DFT results

## fluorite-type BaBr2
TASK results
calculated band gap Eg: 6.95 eV

## SrNiAuCd (R3m), +3% biaxial strain in the (11-20) plane
r2SCAN results
lattice strain Δd/d0 of the (11-20) planes: -2.687 %